DFT results

With r2SCAN meta-GGA, we obtain for interstitial O near the amorphous-SiO2-on-amorphous-InGaZnO4 interface (model 2) (6.3 Å into the amorphous InGaZnO4 from interface 2, bonded to 1 Ga + 1 In + 1 Zn at charge +2, bonded to 1 Ga + 1 In + 1 Zn at charge -2, Fermi level at the VBM of amorphous InGaZnO4, against O2 molecules) (remark: one site in one model; the defect moves or rebonds away from this site; not checked against measurements) a formation energy for a defect charge of 0 of 0.93 eV.
With r²SCAN+rVV10//rev-vdW-DF2, we obtain for Cu(CF3C(O)CC(CF3)O)(cod) adsorbed on Al/Cu-terminated η2-CuAl(001) (axes b < c < a) (cod: 1,5-cyclooctadiene) (remark: the same calculation in rev-vdW-DF2 missed its lab check; some starts fell apart, so it may be short-lived) a formation energy referenced to solid Cu and gas-phase CH4, H2O, HF and H2 of 17.31 eV.
With RPBE//rev-vdW-DF2, we obtain for TaBr adsorbed on Si-terminated TaSi2(10-12) precovered with 15.7 Si per nm² (1.53 nm² cell) (remark: the same calculation in rev-vdW-DF2 missed its lab check on clean surfaces; the layer has a lower arrangement that the search missed; the layer is metastable) a formation energy (reference species: Ta(s), HBr(g), H2(g)) of -2.04 eV.
With HSE06 hybrid DFT, we obtain for substitutional F at the O site in amorphous InGaZnO4 (in place of an O atom that was bonded to Ga at 1.83 and 1.85 Å and Zn at 1.96 Å, Fermi level at the bottom of the conduction band, with 1/2 F2 and 1/2 O2 as references) (remark: a learned potential made the glass; not checked against measurements; one site in one model; includes a lasting rearrangement of the glass) an energy of formation for charge state +1 of -0.25 eV.
With rev-vdW-DF2, we obtain for acac adsorbed on Al-terminated RuAl(100) precovered with 7.4 Al per nm² (1.61 nm² cell, acac: acetylacetonate) (remark: this method missed its lab check on clean surfaces) a ΔEf (vs. CH4(g), H2O(g), H2(g)) of 2.45 eV.
With r2SCAN meta-GGA, we obtain for O-site vacancy in amorphous quaternary In–Si–Zn–O, In:Si:Zn = 3:1:2 (site-averaged, Fermi level at the conduction band minimum (n-type limit), ½O2 reference) (remark: a learned potential made the glass; not checked against measurements) an energy of formation for charge state +2 of 2.82 eV.
Calculations on an O vacancy near the interface of SiO2 on Si3N4 (model 2) (1.3 Å into the amorphous SiO2 from interface 1, at a site bonded to 2 Si, Fermi level at the VBM of amorphous Si3N4, against O2 molecules) with HSE06 hybrid DFT (remark: one site in one model; not checked against measurements) yield a formation energy for a defect charge of 0 of 5.87 eV.
Calculations on Mg_Ga near the a-HfO2/a-InGa3Zn2O8 interface (0.5 Å into the amorphous InGa3Zn2O8 from interface 2, at a site bonded to 4 O, Fermi level at the VBM of amorphous InGa3Zn2O8, against hcp Mg and α-Ga) with HISS (remark: one site in one model; a hybrid's energy for a metal is a doubtful reference; not checked against measurements) yield a formation energy for a defect charge of +1 of -2.32 eV, a formation energy for a defect charge of 0 of 0.15 eV and a formation energy for a defect charge of -1 of 1.58 eV.
With HSE06 hybrid DFT, we obtain for F occupying the oxygen site in amorphous 1:3:2 In-Ga-Zn oxide (in place of an O atom that was bonded to Ga at 1.86 and 1.89 Å and In at 2.19 Å, Fermi level at the bottom of the conduction band, with 1/2 F2 and 1/2 O2 as references) (remark: a learned potential made the glass; not checked against measurements; one site in one model) an energy of formation for charge state +1 of -0.26 eV.
With r2SCAN meta-GGA, we obtain for self-trapped holes (a peroxide at charge +2) in amorphous In-Ga oxide (In:Ga = 1:5) (on atoms within a few Å of an O site at the top of the valence band, originally bonded to Ga at 1.85 Å, Ga at 1.90 Å, In at 2.23 Å, Fermi level at the conduction band minimum, against the perfect film) (remark: a learned potential made the glass; not checked against measurements, and a related check on crystals missed; one site in one model) an energy of formation for charge state +2 of 4.01 eV.
Calculations on CH3O adsorbed on Ru(0001) precovered with 1.3 dmbd per nm² (1.59 nm² cell, dmbd: 2,3-dimethylbutadiene) with RPBE//rev-vdW-DF2 (remark: the same calculation in rev-vdW-DF2 missed its lab check on clean surfaces) yield a ΔEf (vs. CH4(g), H2O(g), H2(g)) of 1.28 eV.
Calculations on SiH2Cl adsorbed on Co/Si-terminated CoSi(100) precovered with 3.4 CH2CHCH2 per nm² (1.17 nm² cell) with optB88-vdW//rev-vdW-DF2 (remark: the same calculation in rev-vdW-DF2 missed its lab check on clean surfaces; the layer rearranges into a higher form than its reference, and a lower one may exist) yield a ΔEf (vs. SiH4(g), HCl(g), H2(g)) of -1.87 eV and a shift in adsorption energy vs. the clean surface (positive if weaker) of 0.25 eV.
With HISS, we obtain for interstitial H near the interface of HfO2 on Ga-terminated GaAs(001) (4.4 Å into the amorphous HfO2 from interface 2, the lower cation-terminated (001) face of GaAs against HfO2, bonded to 1 O at charge +1, bonded to 2 Hf at charge -1, Fermi level at the VBM of GaAs, against H2 molecules) (remark: one site in one model; not checked against measurements) a formation energy for a defect charge of -1 of 1.76 eV.
With HISS, we obtain for O interstitial near the amorphous HfO2/amorphous Al2O3 interface (on the amorphous Al2O3 side of interface 1 at 5.5 Å, 1 Al + 1 O neighbours in the +1 state and 3 Al in the -2 state, Fermi level at the valence-band maximum of amorphous HfO2, isolated O2 molecules as reservoir) (remark: one site in one model; not checked against measurements) a formation energy for a defect charge of +1 of -0.10 eV, a formation energy for a defect charge of 0 of 1.42 eV and a formation energy for a defect charge of -1 of 3.75 eV.
Calculations on CO-precovered Mo(110) (10.7 CO per nm²) with adsorbed CHOH (simulation cell of 1.12 nm² in the surface plane) with RPBE//rev-vdW-DF2 (remark: the same calculation in rev-vdW-DF2 missed its lab check on clean surfaces) yield a ΔEf (vs. CH4(g), H2O(g), H2(g)) of 3.13 eV.
Calculations on a germanium vacancy (V_Ge) near the interface of SiO2 with (001)-oriented Si0.5Ge0.5 biaxially strained to match silicon (4.9 Å into the Si0.5Ge0.5 from interface 2, site bonded to 2 Ge + 2 Si, EF at the Si0.5Ge0.5 VBM, vs. Ge) with HISS (remark: one site in one model; a nearby site is lower; a lower state of another sort isn't counted; the defect moves or rebonds away from this site; not checked against measurements) yield a formation energy for a defect charge of -2 of 4.89 eV.